Calculated properties

According to r2SCAN+rVV10 with HSE06 band edges, the P6_3/mmc Zr(0001)/R-3m Ba3P2O8(0001) interface (remark: this method failed a lab check: a barrier's change between two metals on one substrate) has an n-type barrier height of 2.17 eV and a p-type barrier height of 4.89 eV.

At the r2SCAN+rVV10 with HSE06 band edges level, a Sb(0001)/SnO2(100) stack shows an n-type barrier height of -0.494 eV.

At the r2SCAN+rVV10 with HSE06 band edges level, the Fd-3m PrPt2(110)/P-4m2 InGaP2(112) [zincblende (110)] interface (remark: this method failed a lab check: a barrier's change between two metals on one substrate; 4f levels left out) shows an n-type barrier height of 0.865 eV and a p-type barrier height of 0.915 eV.

At the r2SCAN+rVV10 with HSE06 band edges level, the I4_1/amd Zr9S2(101)/P-3m1 CaMg2Sb2(0001) interface (remark: this method failed a lab check: a barrier's change between two metals on one substrate) shows an n-type barrier height of 0.402 eV and a p-type barrier height of 0.772 eV.

According to r2SCAN+rVV10 with HSE06 band edges, the Pm-3m MgAu(111)/P6_3/mmc YSF(0001) interface (remark: this method failed a lab check: a barrier's change between two metals on one substrate) has an n-type barrier height of 0.274 eV and a p-type barrier height of 3.26 eV.

According to r2SCAN with HSE06 band edges, ZrN on Cd2SeTe(001) (remark: this method failed a lab check: a barrier's change between two contacts on one III–V crystal; this method failed a lab check: a barrier's change between two nitrides or other such compounds on Si or Ge) has an n-type barrier height of 0.321 eV and a p-type barrier height of 0.775 eV.

According to r2SCAN+rVV10 with HSE06 band edges, the Fm-3m Ag(110)/P2_12_12 As2SO6(001) interface (remark: this method failed a lab check: a barrier's change between two metals on one substrate) has an n-type barrier height of 1.74 eV and a p-type barrier height of 3.98 eV.

At the r2SCAN+rVV10 with HSE06 band edges level, the P6_3/mmc V2AlC(0001)/Fm-3m BaO(100) interface (remark: this method failed a lab check: a barrier's change between two metals on one substrate) shows an n-type barrier height of 0.671 eV and a p-type barrier height of 2.56 eV.

At the r2SCAN+rVV10 with HSE06 band edges level, a Mo(110)/YF3(001) stack shows an n-type barrier height of 3.69 eV.

According to r2SCAN+rVV10 with HSE06 band edges, an Os(0001)/BaO-terminated BaTiO3(001) stack has an n-type barrier height of 2.50 eV.

According to r2SCAN+rVV10 with HSE06 band edges, I4/mmm Mn2Au(001) on P42/mnm Bi2MgO6(100) (remark: this method failed a lab check: a barrier's change between two metals on one substrate) has an n-type barrier height of -1.05 eV and a p-type barrier height of 2.12 eV.

According to r2SCAN with HSE06 band edges, Ho on GaAs(110) (remark: this method failed a lab check: a barrier's change between two contacts on one III–V crystal; this method failed a lab check: a barrier's change between two nitrides or other such compounds on Si or Ge; 4f levels left out) has an n-type barrier height of 0.665 eV and a p-type barrier height of 0.560 eV. When Ho on GaAs is measured, the Schottky barrier for electrons is 0.74 eV (film, 1e+16 carriers per cm³, MOCVD-grown GaAs, metal deposited in UHV, I-V).

According to r2SCAN+rVV10 with HSE06 band edges, the Cmcm CrB(111)/Fm-3m CaF2(110) interface (remark: this method failed a lab check: a barrier's change between two metals on one substrate) has an n-type barrier height of 4.18 eV and a p-type barrier height of 5.31 eV.

At the r2SCAN with HSE06 band edges level, Ca on BeTe(001) (remark: this method failed a lab check: a barrier's change between two contacts on one III–V crystal; this method failed a lab check: a barrier's change between two nitrides or other such compounds on Si or Ge) shows an n-type barrier height of 0.865 eV and a p-type barrier height of 1.54 eV.

At the r2SCAN+rVV10 with HSE06 band edges level, the Fm-3m Pt(100)/I4/mcm BaTe2(112) interface, fit 2 (remark: this method failed a lab check: a barrier's change between two metals on one substrate) shows an n-type barrier height of 0.881 eV and a p-type barrier height of 0.199 eV.

At the r2SCAN+rVV10 with HSE06 band edges level, the Fm-3m Cu(110)/C2/m MgV2O6(10-1) interface, fit 4 (remark: this method failed a lab check: a barrier's change between two metals on one substrate) shows an n-type barrier height of 0.503 eV and a p-type barrier height of 3.48 eV.

According to r2SCAN with hybrid band edges, amorphous Si0.8Al0.2O0.76N0.76 on 4H-SiC (remark: a learned potential made the glass; this method failed a lab check: barrier for electrons) has a conduction band offset (barrier for electrons) of 1.94 eV.

At the r2SCAN+rVV10 with HSE06 band edges level, P63/mmc Tc(0001) on Cmc21 Zn2PN3(100) (remark: this method failed a lab check: a barrier's change between two metals on one substrate) shows an n-type barrier height of 2.12 eV and a p-type barrier height of 2.09 eV.

At the r2SCAN+rVV10 with HSE06 band edges level, monolayer GeS on Zn(10-10) (remark: this method failed a lab check: a barrier's change between two contacts, against spectra) shows an n-type barrier height of 0.892 eV and a p-type barrier height of 1.51 eV.

According to r2SCAN+rVV10 with HSE06 band edges, the Pnma SrRuO3(010)/I4_1/amd TiO2(112) interface (remark: this method failed a lab check: a barrier's change between two metals on one substrate) has an n-type barrier height of 0.290 eV and a p-type barrier height of 3.30 eV.

At the r2SCAN+rVV10 with HSE06 band edges level, the Imma BaAg2(011)/Pnma LaGaO3(100) interface (remark: this method failed a lab check: a barrier's change between two metals on one substrate) shows an n-type barrier height of 1.70 eV and a p-type barrier height of 3.80 eV.

At the r2SCAN+rVV10 with HSE06 band edges level, the W(110)/single-layer α-In2Se3 (tetrahedral In down) junction (remark: the sheet didn't stay whole; this method failed a lab check: a barrier's change between two contacts, against spectra) shows an n-type barrier height of 0.502 eV and a p-type barrier height of 1.04 eV.

At the r2SCAN with hybrid band edges level, GaN with an amorphous AlPO4 overlayer (remark: a learned potential made the glass; this method failed a lab check: barrier for electrons) shows a conduction band offset (barrier for electrons) of 4.08 eV.

According to r2SCAN+rVV10 with HSE06 band edges, the Fd-3m YIr2(100)/I4/mmm Sr3Ti2O7(001) interface (remark: this method failed a lab check: a barrier's change between two metals on one substrate) has an n-type barrier height of 0.168 eV and a p-type barrier height of 3.28 eV.